First-principles data

Crystal; System; Functional; Remark; Defect-induced increase in the s-electron population of the atom's sphere
a-InGaZnO4 at a low density of 5.53 g/cm³; "In atom (with a share of the trapped electrons; neighbours O at 2.09, 2.11, 2.23 and 2.39 Å; nearest metal In at 2.87 Å; 3.2 Å from the defect) at interstitial H (charge -1; as a hydroxyl; nearest metals Ga at 2.3 Å, Zn at 2.6 Å, In at 2.8 Å, In at 2.8 Å and Zn at 2.9 Å)"; r2SCAN meta-GGA; "a learned potential made the glass; it may ionize in a larger cell; metals trap two of the electrons, and in HSE06 such forms are almost never as stable as charge +1; includes a lasting rearrangement of the glass"; 0.09